Compound; Space group; Theory; Mean atomic volume [Å³ per atom]
Cu12Hg5BeIn12S30; Cm; r2SCANh; 21.6